Relaxed structures from a DFT study of Mg at the coincidence interface of Mo(110) with N-terminated wurtzite AlN(000-1)

They can include metastable forms and reference structures, such as a clean host or a free molecule. Learned potentials proposed many of the starting structures, and made any amorphous part.

A periodic cell (Al40MgMo71N40), relaxed in r2SCAN with the first 32 atoms held:
152
Lattice="-2.7286 7.7175 0 -10.9142 0 0 -1.0442 -0.6612 23.7837" pbc="T T T"
N -10.884 4.419 20.343
N -5.427 4.419 20.343
N -8.123 -0.19 20.369
N -2.667 -0.19 20.369
N -10.875 1.337 20.422
N -5.418 1.337 20.422
N -8.164 2.907 20.392
N -2.707 2.907 20.392
N -13.583 5.993 20.377
N -8.126 5.993 20.377
Al -9.059 1.349 21.027
Al -3.602 1.349 21.027
Al -11.819 2.879 21.017
Al -6.362 2.879 21.017
Al -9.093 4.477 21.002
Al -3.636 4.477 21.002
Al -11.752 5.965 21.004
Al -6.295 5.965 21.004
Al -11.789 -0.212 21.061
Al -6.333 -0.212 21.061
Mo -10.664 1.088 23.52
Mo -5.207 1.088 23.52
Mo -7.94 1.014 23.633
Mo -2.483 1.014 23.633
Mo -8.805 3.602 23.628
Mo -3.348 3.602 23.628
Mo -9.786 6.134 23.608
Mo -4.329 6.134 23.608
Mo -11.526 3.683 23.651
Mo -6.069 3.683 23.651
Mo -12.526 6.201 23.652
Mo -7.07 6.201 23.652
Mo -10.526 0.431 2.021
Mo -7.811 0.43 1.994
Mo -5.073 0.429 2.013
Mo -2.358 0.431 2.001
Mo -11.419 2.984 2.006
Mo -8.709 2.982 2.014
Mo -5.958 2.986 2.01
Mo -3.252 2.984 2.018
Mo -12.351 5.562 2.034
Mo -9.613 5.575 2.04
Mo -6.896 5.561 2.027
Mo -4.151 5.578 2.032
Mo -9.619 1.703 4.248
Mo -4.157 1.703 4.243
Mo -1.426 1.704 4.245
Mo -7.798 4.275 4.244
Mo -5.074 4.277 4.246
Mo -2.342 4.277 4.239
Mo -8.714 6.857 4.244
Mo -3.263 6.859 4.236
Mo -6.891 1.703 4.251
Mo -10.518 4.269 4.251
Mo -5.979 6.85 4.254
Mo -11.441 6.851 4.252
Mo -3.267 2.962 6.43
Mo -12.337 5.582 6.426
Mo -10.522 0.422 6.472
Mo -7.797 0.422 6.481
Mo -5.078 0.411 6.483
Mo -2.35 0.41 6.47
Mo -11.458 2.999 6.482
Mo -8.7 2.986 6.481
Mo -5.984 2.987 6.452
Mo -9.62 5.562 6.474
Mo -6.896 5.557 6.465
Mo -4.15 5.552 6.499
Mo -1.448 1.634 8.713
Mo -9.644 1.71 8.705
Mo -6.933 1.68 8.725
Mo -4.164 1.718 8.692
Mo -10.472 4.285 8.701
Mo -7.795 4.266 8.672
Mo -5.093 4.27 8.7
Mg -2.33 4.251 8.693
Mo -11.44 6.837 8.732
Mo -8.678 6.839 8.71
Mo -5.973 6.846 8.726
Mo -3.251 6.866 8.697
Mo -4.072 5.456 10.833
Mo -10.594 0.38 10.912
Mo -7.751 0.447 10.861
Mo -5.149 0.379 10.886
Mo -2.29 0.426 10.884
Mo -3.364 2.876 10.946
Mo -11.594 3.006 10.903
Mo -8.839 2.955 10.903
Mo -6.105 2.988 10.902
Mo -9.55 5.467 10.887
Mo -12.204 5.585 10.918
Mo -6.739 5.586 10.896
N -3.572 1.357 12.748
N -6.364 -0.166 12.826
N -0.908 -0.15 12.841
N -9.033 1.348 12.751
N -9.08 4.417 12.876
N -3.619 4.418 12.872
N -11.769 2.911 13.044
N -6.314 2.904 13.031
N -11.826 5.972 13.008
N -6.377 5.961 13.013
Al -8.165 -0.201 13.507
Al -2.709 -0.208 13.508
Al -10.866 1.376 13.501
Al -5.41 1.368 13.49
Al -8.107 2.9 13.529
Al -2.644 2.91 13.54
Al -10.873 4.442 13.526
Al -5.413 4.439 13.519
Al -13.636 5.985 13.477
Al -8.174 5.977 13.487
N -8.139 -0.171 15.388
N -2.685 -0.171 15.388
N -10.847 1.343 15.389
N -5.391 1.34 15.381
N -8.151 2.894 15.406
N -2.694 2.895 15.413
N -10.862 4.448 15.427
N -5.404 4.444 15.423
N -13.622 5.991 15.38
N -8.167 5.99 15.385
Al -6.334 -0.186 15.996
Al -0.877 -0.185 15.994
Al -9.062 1.356 16.019
Al -3.607 1.356 16.018
Al -11.783 2.893 15.99
Al -6.326 2.891 15.985
Al -9.067 4.447 16.008
Al -3.609 4.45 16.008
Al -11.802 5.991 15.976
Al -6.345 5.988 15.974
N -11.797 -0.185 17.88
N -6.34 -0.185 17.881
N -9.076 1.356 17.903
N -3.62 1.356 17.903
N -11.805 2.882 17.886
N -6.347 2.881 17.883
N -9.065 4.446 17.892
N -3.609 4.447 17.891
N -11.802 5.993 17.869
N -6.344 5.992 17.868
Al -8.142 -0.19 18.486
Al -2.686 -0.19 18.486
Al -10.881 1.346 18.509
Al -5.424 1.346 18.51
Al -8.155 2.903 18.497
Al -2.698 2.903 18.497
Al -10.885 4.438 18.463
Al -5.428 4.437 18.462
Al -13.601 5.993 18.488
Al -8.143 5.993 18.487

A slab (Al40MgMo72N40, net moment 4.3 μB), relaxed in r2SCAN with the first 32 atoms held:
153
Lattice="-2.7286 7.7175 0 -10.9142 0 0 0 0 34.56" pbc="T T F"
N -8.164 2.907 13.831
N -2.707 2.907 13.831
N -10.884 4.419 13.782
N -5.427 4.419 13.782
N -8.126 5.993 13.817
N -2.669 5.993 13.817
N -10.852 7.528 13.809
N -5.396 7.528 13.809
N -10.875 1.337 13.861
N -5.418 1.337 13.861
Al -9.093 4.477 14.441
Al -3.636 4.477 14.441
Al -11.752 5.965 14.443
Al -6.295 5.965 14.443
Al -9.059 1.349 14.467
Al -3.602 1.349 14.467
Al -11.819 2.879 14.457
Al -6.362 2.879 14.457
Al -9.062 7.506 14.5
Al -3.604 7.506 14.5
Mo -10.664 1.088 16.959
Mo -5.207 1.088 16.959
Mo -9.786 6.134 17.048
Mo -4.329 6.134 17.048
Mo -7.94 1.014 17.072
Mo -2.483 1.014 17.072
Mo -8.805 3.602 17.067
Mo -3.348 3.602 17.067
Mo -11.526 3.683 17.09
Mo -6.069 3.683 17.09
Mo -12.526 6.201 17.091
Mo -7.07 6.201 17.091
Mg -9.971 2.896 5.194
N -9.129 1.446 6.374
N -11.695 2.919 6.365
N -9.133 4.372 6.369
N -6.348 2.887 6.545
N -9.093 7.525 6.517
N -3.635 7.534 6.522
N -3.597 1.363 6.598
N -3.593 4.433 6.599
N -6.373 5.96 6.61
N -11.812 6.029 6.65
Al -5.465 1.35 6.922
Al -2.566 2.904 6.889
Al -8.253 5.939 6.862
Al -10.889 7.654 6.863
Al -10.907 1.304 7.003
Al -8.107 2.908 7.001
Al -5.432 4.372 6.969
Al -2.743 6.047 6.971
Al -5.375 7.51 6.966
Al -10.874 4.459 7.05
N -8.15 5.953 8.844
N -5.395 1.346 8.887
N -10.876 1.361 8.922
N -8.152 2.896 8.923
N -2.665 2.89 8.852
N -10.875 4.448 8.94
N -5.401 4.448 8.909
N -2.678 5.974 8.909
N -10.895 7.548 8.855
N -5.438 7.523 8.902
Al -9.076 1.36 9.445
Al -3.611 1.355 9.429
Al -6.334 2.883 9.403
Al -9.059 4.436 9.448
Al -3.596 4.431 9.426
Al -11.794 6.008 9.44
Al -6.357 5.979 9.425
Al -9.067 7.517 9.359
Al -3.617 7.526 9.41
Al -11.792 2.891 9.456
N -6.347 2.881 11.348
N -3.61 4.438 11.348
N -6.349 5.983 11.345
N -9.07 7.523 11.315
N -3.616 7.524 11.342
N -9.078 1.353 11.371
N -3.616 1.358 11.358
N -11.812 2.885 11.371
N -9.072 4.447 11.361
N -11.797 5.995 11.354
Al -10.883 1.339 11.91
Al -5.425 1.339 11.893
Al -8.154 2.901 11.901
Al -2.704 2.9 11.916
Al -10.885 4.438 11.884
Al -5.428 4.43 11.875
Al -8.149 5.994 11.897
Al -2.689 5.989 11.894
Al -10.863 7.532 11.896
Al -5.416 7.526 11.892
Mo -9.752 2.329 19.231
Mo -7.005 2.326 19.226
Mo -4.294 2.329 19.231
Mo -1.548 2.326 19.226
Mo -7.94 4.907 19.246
Mo -2.482 4.907 19.246
Mo -11.582 7.489 19.214
Mo -8.84 7.492 19.232
Mo -6.125 7.488 19.214
Mo -3.383 7.492 19.232
Mo -10.651 4.918 19.254
Mo -5.194 4.918 19.254
Mo -10.658 1.049 21.461
Mo -5.201 1.05 21.461
Mo -7.93 1.052 21.461
Mo -2.473 1.052 21.461
Mo -11.569 3.624 21.467
Mo -8.837 3.618 21.464
Mo -6.112 3.624 21.466
Mo -3.38 3.618 21.464
Mo -12.481 6.197 21.467
Mo -9.754 6.201 21.463
Mo -7.024 6.197 21.467
Mo -4.296 6.201 21.463
Mo -9.748 2.339 23.698
Mo -7.021 2.336 23.695
Mo -4.291 2.339 23.698
Mo -1.564 2.336 23.695
Mo -10.659 4.907 23.699
Mo -7.932 4.913 23.697
Mo -5.202 4.907 23.699
Mo -2.474 4.913 23.697
Mo -11.569 7.484 23.696
Mo -8.842 7.483 23.696
Mo -6.112 7.484 23.696
Mo -3.385 7.483 23.696
Mo -10.66 1.052 25.938
Mo -7.931 1.051 25.939
Mo -5.203 1.052 25.938
Mo -2.474 1.051 25.939
Mo -11.569 3.626 25.938
Mo -8.84 3.622 25.938
Mo -6.112 3.626 25.938
Mo -3.383 3.622 25.938
Mo -12.479 6.196 25.937
Mo -9.75 6.197 25.939
Mo -7.022 6.196 25.937
Mo -4.293 6.197 25.939
Mo -9.751 2.34 28.063
Mo -7.021 2.338 28.063
Mo -4.293 2.34 28.063
Mo -1.564 2.338 28.063
Mo -10.659 4.909 28.063
Mo -7.931 4.911 28.064
Mo -5.202 4.909 28.063
Mo -2.474 4.911 28.064
Mo -11.57 7.483 28.063
Mo -8.84 7.481 28.063
Mo -6.113 7.483 28.063
Mo -3.383 7.481 28.063

A slab (Al40MgMo71N40, net moment 6.3 μB), relaxed in r2SCAN with the first 32 atoms held:
152
Lattice="-2.7286 7.7175 0 -10.9142 0 0 0 0 34.56" pbc="T T F"
N -8.164 2.907 13.831
N -2.707 2.907 13.831
N -10.884 4.419 13.782
N -5.427 4.419 13.782
N -8.126 5.993 13.817
N -2.669 5.993 13.817
N -10.852 7.528 13.809
N -5.396 7.528 13.809
N -10.875 1.337 13.861
N -5.418 1.337 13.861
Al -9.093 4.477 14.441
Al -3.636 4.477 14.441
Al -11.752 5.965 14.443
Al -6.295 5.965 14.443
Al -9.059 1.349 14.467
Al -3.602 1.349 14.467
Al -11.819 2.879 14.457
Al -6.362 2.879 14.457
Al -9.062 7.506 14.5
Al -3.604 7.506 14.5
Mo -10.664 1.088 16.959
Mo -5.207 1.088 16.959
Mo -9.786 6.134 17.048
Mo -4.329 6.134 17.048
Mo -7.94 1.014 17.072
Mo -2.483 1.014 17.072
Mo -8.805 3.602 17.067
Mo -3.348 3.602 17.067
Mo -11.526 3.683 17.09
Mo -6.069 3.683 17.09
Mo -12.526 6.201 17.091
Mo -7.07 6.201 17.091
N -11.808 2.896 6.503
N -6.351 2.896 6.503
N -9.079 7.529 6.5
N -3.622 7.529 6.5
N -9.082 1.354 6.62
N -3.625 1.354 6.62
N -9.077 4.442 6.627
N -3.62 4.442 6.627
N -11.804 5.981 6.627
N -6.347 5.981 6.627
Al -10.946 1.353 6.899
Al -5.489 1.353 6.898
Al -8.088 2.897 6.956
Al -2.631 2.897 6.956
Al -10.914 4.377 6.964
Al -5.457 4.377 6.964
Al -8.186 6.047 6.955
Al -2.728 6.047 6.956
Al -10.816 7.528 6.953
Al -5.359 7.528 6.954
N -10.86 1.353 8.888
N -5.403 1.353 8.888
N -8.159 2.894 8.902
N -2.701 2.894 8.902
N -10.864 4.452 8.907
N -5.407 4.452 8.907
N -8.134 5.968 8.897
N -2.677 5.968 8.897
N -10.886 7.531 8.899
N -5.429 7.532 8.899
Al -9.081 1.353 9.442
Al -3.624 1.353 9.442
Al -11.793 2.887 9.399
Al -6.336 2.887 9.399
Al -9.064 4.439 9.443
Al -3.607 4.439 9.443
Al -11.794 5.987 9.441
Al -6.337 5.987 9.441
Al -9.06 7.531 9.393
Al -3.603 7.532 9.393
N -11.809 2.884 11.345
N -6.352 2.884 11.345
N -9.069 7.527 11.333
N -3.612 7.527 11.333
N -9.077 1.354 11.369
N -3.62 1.354 11.369
N -9.072 4.445 11.358
N -3.615 4.445 11.358
N -11.799 5.987 11.354
N -6.342 5.987 11.354
Al -10.883 1.344 11.902
Al -5.426 1.344 11.902
Al -8.156 2.901 11.903
Al -2.699 2.901 11.903
Al -10.887 4.431 11.88
Al -5.429 4.431 11.88
Al -8.147 5.993 11.897
Al -2.69 5.993 11.896
Al -10.867 7.529 11.895
Al -5.41 7.529 11.895
Mo -9.75 2.327 19.228
Mo -7.004 2.327 19.229
Mo -4.294 2.329 19.229
Mo -1.545 2.329 19.225
Mo -7.94 4.908 19.25
Mo -5.196 4.921 19.25
Mo -2.485 4.907 19.245
Mo -11.582 7.487 19.215
Mo -8.84 7.493 19.231
Mo -6.126 7.492 19.215
Mo -3.383 7.493 19.235
Mo -10.651 4.919 19.25
Mo -10.657 1.049 21.459
Mo -5.201 1.048 21.469
Mo -7.929 1.053 21.461
Mo -2.481 1.054 21.461
Mo -11.568 3.621 21.459
Mo -8.842 3.622 21.466
Mo -6.107 3.621 21.469
Mo -3.381 3.622 21.456
Mo -12.474 6.196 21.467
Mo -9.753 6.204 21.47
Mo -7.025 6.198 21.467
Mo -4.298 6.202 21.461
Mo -9.745 2.342 23.699
Mo -7.024 2.336 23.69
Mo -4.293 2.33 23.707
Mo -1.564 2.342 23.686
Mo -10.658 4.919 23.708
Mo -7.929 4.916 23.694
Mo -5.206 4.906 23.701
Mo -2.474 4.909 23.689
Mo -11.569 7.489 23.698
Mo -8.842 7.484 23.698
Mo -6.112 7.48 23.698
Mo -3.385 7.484 23.679
Mo -2.458 1.044 25.935
Mo -10.669 1.062 25.914
Mo -5.205 1.064 25.93
Mo -11.569 3.631 25.933
Mo -8.835 3.619 25.916
Mo -6.117 3.631 25.916
Mo -3.383 3.62 25.933
Mo -12.496 6.205 25.933
Mo -9.749 6.187 25.932
Mo -4.284 6.189 25.914
Mo -7.909 1.035 25.966
Mo -7.045 6.215 25.963
Mo -4.335 2.33 28.038
Mo -1.529 2.353 28.047
Mo -10.619 4.921 28.038
Mo -2.51 4.898 28.047
Mo -11.686 7.492 28.035
Mo -5.997 7.477 28.034
Mo -9.779 2.332 28.066
Mo -7.077 2.43 28.055
Mo -7.877 4.821 28.054
Mo -5.173 4.919 28.064
Mo -3.383 7.482 28.074
Mg -8.841 7.485 28.504

A slab (Al40MgMo71N40, net moment 4.3 μB), relaxed in r2SCAN with the first 32 atoms held:
152
Lattice="-2.7286 7.7175 0 -10.9142 0 0 0 0 34.56" pbc="T T F"
N -8.164 2.907 13.831
N -2.707 2.907 13.831
N -10.884 4.419 13.782
N -5.427 4.419 13.782
N -8.126 5.993 13.817
N -2.669 5.993 13.817
N -10.852 7.528 13.809
N -5.396 7.528 13.809
N -10.875 1.337 13.861
N -5.418 1.337 13.861
Al -9.093 4.477 14.441
Al -3.636 4.477 14.441
Al -11.752 5.965 14.443
Al -6.295 5.965 14.443
Al -9.059 1.349 14.467
Al -3.602 1.349 14.467
Al -11.819 2.879 14.457
Al -6.362 2.879 14.457
Al -9.062 7.506 14.5
Al -3.604 7.506 14.5
Mo -10.664 1.088 16.959
Mo -5.207 1.088 16.959
Mo -9.786 6.134 17.048
Mo -4.329 6.134 17.048
Mo -7.94 1.014 17.072
Mo -2.483 1.014 17.072
Mo -8.805 3.602 17.067
Mo -3.348 3.602 17.067
Mo -11.526 3.683 17.09
Mo -6.069 3.683 17.09
Mo -12.526 6.201 17.091
Mo -7.07 6.201 17.091
Mg -7.238 7.539 5.193
N -3.668 1.27 6.37
N -6.404 6.06 6.377
N -8.965 7.529 6.363
N -11.83 2.866 6.508
N -6.358 2.921 6.535
N -9.056 1.333 6.601
N -3.64 4.424 6.595
N -11.778 5.98 6.592
N -3.619 7.507 6.551
N -9.096 4.43 6.662
Al -10.929 1.336 6.917
Al -2.711 2.791 6.855
Al -5.518 4.491 6.875
Al -10.749 7.513 6.885
Al -5.441 1.427 7
Al -8.096 2.894 6.981
Al -10.936 4.36 6.966
Al -8.149 5.989 7.049
Al -2.705 6.014 6.962
Al -5.382 7.524 7.005
N -10.849 7.53 8.848
N -10.853 1.347 8.889
N -5.417 1.354 8.918
N -8.16 2.897 8.917
N -2.718 2.878 8.85
N -10.874 4.44 8.905
N -5.416 4.474 8.868
N -8.147 5.981 8.938
N -2.668 5.963 8.895
N -5.42 7.533 8.924
Al -9.068 1.345 9.432
Al -3.619 1.353 9.443
Al -11.817 2.878 9.379
Al -6.332 2.914 9.396
Al -3.614 4.427 9.409
Al -11.785 5.99 9.421
Al -9.059 7.539 9.45
Al -3.6 7.523 9.4
Al -9.077 4.435 9.456
Al -6.329 5.993 9.451
N -11.815 2.881 11.336
N -6.351 2.892 11.345
N -3.615 4.442 11.341
N -11.794 5.991 11.341
N -3.607 7.525 11.337
N -9.073 1.347 11.36
N -3.621 1.356 11.37
N -9.077 4.443 11.366
N -6.342 5.987 11.361
N -9.072 7.531 11.358
Al -10.882 1.344 11.896
Al -5.425 1.353 11.907
Al -8.155 2.899 11.9
Al -2.702 2.902 11.901
Al -10.892 4.428 11.876
Al -5.425 4.434 11.881
Al -8.146 5.989 11.902
Al -2.688 5.988 11.887
Al -10.871 7.527 11.907
Al -5.407 7.531 11.893
Mo -9.751 2.327 19.229
Mo -7.004 2.328 19.229
Mo -4.293 2.329 19.23
Mo -1.546 2.327 19.227
Mo -7.941 4.906 19.249
Mo -2.484 4.907 19.247
Mo -11.581 7.488 19.215
Mo -8.84 7.492 19.232
Mo -6.127 7.49 19.214
Mo -3.384 7.492 19.237
Mo -10.653 4.918 19.252
Mo -5.196 4.92 19.251
Mo -10.656 1.047 21.459
Mo -7.929 1.05 21.46
Mo -5.203 1.048 21.468
Mo -2.48 1.057 21.466
Mo -11.567 3.621 21.459
Mo -8.843 3.622 21.468
Mo -6.107 3.62 21.471
Mo -3.383 3.622 21.456
Mo -12.476 6.192 21.471
Mo -9.753 6.203 21.469
Mo -7.026 6.199 21.466
Mo -4.3 6.204 21.46
Mo -9.747 2.341 23.697
Mo -7.025 2.335 23.691
Mo -4.297 2.326 23.713
Mo -1.564 2.339 23.68
Mo -10.655 4.92 23.714
Mo -7.929 4.914 23.694
Mo -5.205 4.905 23.699
Mo -2.475 4.91 23.682
Mo -11.568 7.487 23.697
Mo -8.843 7.483 23.71
Mo -6.114 7.481 23.698
Mo -3.385 7.484 23.682
Mo -7.909 1.034 25.946
Mo -2.46 1.043 25.94
Mo -10.663 1.055 25.917
Mo -11.566 3.634 25.941
Mo -8.829 3.619 25.917
Mo -6.124 3.629 25.916
Mo -3.388 3.614 25.94
Mo -12.495 6.204 25.938
Mo -7.046 6.214 25.944
Mo -4.291 6.193 25.917
Mo -5.216 1.054 25.951
Mo -9.739 6.195 25.953
Mo -4.279 2.387 28.007
Mo -10.676 4.861 28.006
Mo -11.632 7.454 28.014
Mo -6.054 7.514 28.012
Mo -9.745 2.296 28.056
Mo -1.528 2.336 28.051
Mo -7.087 2.434 28.054
Mo -7.868 4.813 28.054
Mo -2.513 4.912 28.052
Mo -5.209 4.952 28.055
Mo -3.383 7.481 28.068

A slab (Al40MgMo72N40, net moment 4.3 μB), relaxed in r2SCAN with the first 32 atoms held:
153
Lattice="-2.7286 7.7175 0 -10.9142 0 0 0 0 34.56" pbc="T T F"
N -8.164 2.907 13.831
N -2.707 2.907 13.831
N -10.884 4.419 13.782
N -5.427 4.419 13.782
N -8.126 5.993 13.817
N -2.669 5.993 13.817
N -10.852 7.528 13.809
N -5.396 7.528 13.809
N -10.875 1.337 13.861
N -5.418 1.337 13.861
Al -9.093 4.477 14.441
Al -3.636 4.477 14.441
Al -11.752 5.965 14.443
Al -6.295 5.965 14.443
Al -9.059 1.349 14.467
Al -3.602 1.349 14.467
Al -11.819 2.879 14.457
Al -6.362 2.879 14.457
Al -9.062 7.506 14.5
Al -3.604 7.506 14.5
Mo -10.664 1.088 16.959
Mo -5.207 1.088 16.959
Mo -9.786 6.134 17.048
Mo -4.329 6.134 17.048
Mo -7.94 1.014 17.072
Mo -2.483 1.014 17.072
Mo -8.805 3.602 17.067
Mo -3.348 3.602 17.067
Mo -11.526 3.683 17.09
Mo -6.069 3.683 17.09
Mo -12.526 6.201 17.091
Mo -7.07 6.201 17.091
Mg -7.254 1.356 5.194
N -8.969 1.348 6.368
N -6.403 2.809 6.369
N -9.136 7.602 6.375
N -3.62 1.333 6.546
N -9.083 4.463 6.534
N -3.599 7.52 6.488
N -11.778 2.87 6.608
N -3.649 4.403 6.601
N -6.368 5.975 6.593
N -11.823 5.966 6.666
Al -10.783 1.282 6.846
Al -5.504 4.333 6.892
Al -8.247 6.036 6.871
Al -5.375 7.56 6.914
Al -5.38 1.341 7.001
Al -2.709 2.827 6.967
Al -8.189 2.956 7.003
Al -10.82 4.428 6.982
Al -2.755 6.004 6.958
Al -10.879 7.533 7.056
N -10.845 1.364 8.847
N -5.423 1.355 8.919
N -8.143 2.897 8.923
N -2.676 2.896 8.904
N -10.888 4.438 8.919
N -5.431 4.418 8.852
N -8.142 6.019 8.859
N -2.688 5.966 8.896
N -10.878 7.524 8.946
N -5.41 7.512 8.888
Al -3.609 1.337 9.407
Al -11.787 2.879 9.434
Al -6.348 2.883 9.445
Al -3.62 4.431 9.422
Al -9.056 4.463 9.391
Al -6.342 5.984 9.403
Al -3.602 7.537 9.378
Al -9.07 1.366 9.453
Al -11.808 5.974 9.455
Al -9.058 7.533 9.452
N -3.623 4.441 11.344
N -9.072 4.454 11.336
N -6.341 5.98 11.334
N -3.606 7.531 11.325
N -9.081 1.356 11.374
N -3.617 1.351 11.353
N -11.805 2.877 11.36
N -6.35 2.886 11.367
N -11.804 5.983 11.363
N -9.067 7.529 11.363
Al -10.883 1.339 11.915
Al -5.417 1.346 11.91
Al -8.163 2.91 11.899
Al -2.703 2.897 11.898
Al -10.881 4.431 11.878
Al -5.43 4.434 11.886
Al -8.142 5.988 11.896
Al -2.696 5.99 11.892
Al -10.872 7.528 11.9
Al -5.409 7.526 11.88
Mo -9.751 2.329 19.231
Mo -7.005 2.326 19.226
Mo -4.294 2.329 19.231
Mo -1.548 2.326 19.226
Mo -7.94 4.907 19.246
Mo -2.482 4.907 19.246
Mo -11.582 7.489 19.214
Mo -8.84 7.492 19.232
Mo -6.125 7.488 19.214
Mo -3.383 7.492 19.231
Mo -10.651 4.918 19.254
Mo -5.194 4.918 19.253
Mo -10.658 1.05 21.461
Mo -5.201 1.05 21.461
Mo -7.93 1.052 21.461
Mo -2.473 1.052 21.461
Mo -11.569 3.624 21.466
Mo -8.837 3.618 21.464
Mo -6.112 3.624 21.466
Mo -3.38 3.618 21.464
Mo -12.481 6.197 21.467
Mo -9.754 6.201 21.463
Mo -7.024 6.197 21.467
Mo -4.296 6.201 21.463
Mo -9.748 2.339 23.698
Mo -7.021 2.336 23.695
Mo -4.291 2.339 23.698
Mo -1.564 2.336 23.695
Mo -10.659 4.907 23.699
Mo -7.932 4.913 23.697
Mo -5.202 4.907 23.699
Mo -2.475 4.913 23.697
Mo -11.569 7.484 23.696
Mo -8.842 7.484 23.696
Mo -6.112 7.484 23.696
Mo -3.385 7.484 23.696
Mo -10.66 1.052 25.938
Mo -7.931 1.051 25.939
Mo -5.203 1.052 25.938
Mo -2.474 1.051 25.939
Mo -11.569 3.626 25.938
Mo -8.84 3.622 25.938
Mo -6.112 3.626 25.938
Mo -3.383 3.622 25.938
Mo -12.479 6.196 25.937
Mo -9.75 6.197 25.939
Mo -7.022 6.196 25.937
Mo -4.293 6.197 25.939
Mo -9.751 2.34 28.063
Mo -7.021 2.338 28.063
Mo -4.293 2.34 28.063
Mo -1.564 2.338 28.063
Mo -10.659 4.909 28.063
Mo -7.931 4.911 28.064
Mo -5.202 4.909 28.063
Mo -2.474 4.911 28.064
Mo -11.57 7.483 28.063
Mo -8.84 7.481 28.063
Mo -6.113 7.483 28.063
Mo -3.383 7.481 28.063

A slab (Al40MgMo72N40, net moment 2.3 μB), relaxed in r2SCAN with the first 32 atoms held:
153
Lattice="-2.7286 7.7175 0 -10.9142 0 0 0 0 34.56" pbc="T T F"
N -8.164 2.907 13.831
N -2.707 2.907 13.831
N -10.884 4.419 13.782
N -5.427 4.419 13.782
N -8.126 5.993 13.817
N -2.669 5.993 13.817
N -10.852 7.528 13.809
N -5.396 7.528 13.809
N -10.875 1.337 13.861
N -5.418 1.337 13.861
Al -9.093 4.477 14.441
Al -3.636 4.477 14.441
Al -11.752 5.965 14.443
Al -6.295 5.965 14.443
Al -9.059 1.349 14.467
Al -3.602 1.349 14.467
Al -11.819 2.879 14.457
Al -6.362 2.879 14.457
Al -9.062 7.506 14.5
Al -3.604 7.506 14.5
Mo -10.664 1.088 16.959
Mo -5.207 1.088 16.959
Mo -9.786 6.134 17.048
Mo -4.329 6.134 17.048
Mo -7.94 1.014 17.072
Mo -2.483 1.014 17.072
Mo -8.805 3.602 17.067
Mo -3.348 3.602 17.067
Mo -11.526 3.683 17.09
Mo -6.069 3.683 17.09
Mo -12.526 6.201 17.091
Mo -7.07 6.201 17.091
Mg -5.475 7.563 5.033
N -3.552 1.248 6.391
N -6.276 6.089 6.386
N -3.754 7.517 6.379
N -11.814 2.89 6.451
N -6.329 2.906 6.52
N -9.054 7.544 6.483
N -9.1 1.339 6.594
N -3.627 4.419 6.6
N -9.058 4.46 6.605
N -11.827 5.994 6.598
Al -10.981 1.338 6.867
Al -5.382 1.357 6.852
Al -2.667 2.813 6.878
Al -10.924 4.376 6.935
Al -5.492 4.476 6.904
Al -8.084 6.065 6.883
Al -2.764 6.051 6.925
Al -10.799 7.524 6.941
Al -8.09 2.885 6.95
Al -5.432 7.526 7.28
N -10.877 1.329 8.856
N -5.388 1.354 8.87
N -8.161 2.891 8.884
N -2.706 2.891 8.867
N -10.869 4.448 8.879
N -5.416 4.465 8.88
N -8.121 5.972 8.863
N -2.694 5.991 8.866
N -10.88 7.53 8.882
N -5.413 7.533 9.086
Al -9.084 1.351 9.422
Al -11.804 2.884 9.37
Al -6.328 2.886 9.368
Al -9.063 4.449 9.416
Al -3.612 4.437 9.409
Al -11.796 5.985 9.415
Al -9.048 7.533 9.369
Al -3.635 1.391 9.487
Al -6.354 5.958 9.489
Al -3.575 7.531 9.487
N -11.808 2.881 11.33
N -6.353 2.885 11.331
N -9.074 4.446 11.341
N -3.613 4.45 11.34
N -11.8 5.984 11.336
N -9.068 7.526 11.322
N -9.078 1.355 11.354
N -3.627 1.369 11.396
N -6.351 5.975 11.383
N -3.593 7.528 11.38
Al -5.436 1.346 11.904
Al -10.875 1.355 11.918
Al -8.155 2.903 11.892
Al -2.696 2.91 11.905
Al -10.886 4.429 11.87
Al -5.427 4.422 11.883
Al -8.157 5.99 11.902
Al -2.681 5.983 11.908
Al -10.867 7.528 11.885
Al -5.414 7.53 11.893
Mo -9.752 2.329 19.231
Mo -7.005 2.326 19.226
Mo -4.294 2.329 19.231
Mo -1.548 2.326 19.226
Mo -7.94 4.907 19.246
Mo -2.482 4.907 19.246
Mo -11.582 7.489 19.214
Mo -8.84 7.492 19.232
Mo -6.125 7.488 19.214
Mo -3.383 7.492 19.232
Mo -10.651 4.918 19.254
Mo -5.194 4.918 19.253
Mo -10.658 1.05 21.461
Mo -5.201 1.05 21.461
Mo -7.93 1.052 21.461
Mo -2.473 1.052 21.461
Mo -11.569 3.624 21.466
Mo -8.837 3.618 21.464
Mo -6.112 3.624 21.466
Mo -3.38 3.618 21.464
Mo -12.481 6.197 21.467
Mo -9.754 6.201 21.463
Mo -7.024 6.197 21.467
Mo -4.296 6.201 21.463
Mo -9.748 2.339 23.698
Mo -7.021 2.336 23.695
Mo -4.291 2.339 23.698
Mo -1.564 2.336 23.695
Mo -10.659 4.907 23.699
Mo -7.932 4.913 23.697
Mo -5.202 4.908 23.699
Mo -2.475 4.913 23.697
Mo -11.569 7.484 23.696
Mo -8.842 7.483 23.696
Mo -6.112 7.484 23.696
Mo -3.385 7.484 23.696
Mo -10.66 1.052 25.938
Mo -7.931 1.051 25.939
Mo -5.203 1.052 25.938
Mo -2.474 1.051 25.939
Mo -11.569 3.625 25.938
Mo -8.84 3.622 25.938
Mo -6.112 3.626 25.938
Mo -3.383 3.622 25.938
Mo -12.479 6.196 25.937
Mo -9.75 6.197 25.939
Mo -7.022 6.196 25.937
Mo -4.293 6.197 25.939
Mo -9.751 2.34 28.063
Mo -7.021 2.338 28.063
Mo -4.293 2.34 28.063
Mo -1.564 2.338 28.063
Mo -10.659 4.909 28.063
Mo -7.931 4.911 28.064
Mo -5.202 4.909 28.063
Mo -2.474 4.911 28.064
Mo -11.57 7.483 28.063
Mo -8.84 7.481 28.063
Mo -6.113 7.483 28.063
Mo -3.383 7.481 28.063
